Simulation summary

We ran PBEsol ΔSCF on r²SCAN+rVV10 geometries on a surface Zn atom (bonded to 3 O, and to N of the adsorbate; 1.2 Å below the adsorbate-free surface's top heavy atom) beside the adsorbed product of the step O-Ga(NMe2)2* + H2O → O-Ga(NMe2)(OH)* + HNMe2 (earlier: Ga(NMe2)3 monomer binds at O-H and loses NMe2 as HNMe2) on hydroxylated wurtzite ZnO(0001) surface with 5.6 OH per nm² in bridge sites (coverage 0.92 per nm²) (remark: its lab check passed, but had no case like this; the slab has an unscreened polarization field; the slab's own field lowers the top's lines by roughly 0.2 eV against the substrate's; its calibration, in a metal, may not carry over; the product may have lower forms) and found that its Zn 2p3/2 core ionization energy (relative to the vacuum level of the surface with no adsorbate, calibrated using one experimental peak) is 1024.26 eV.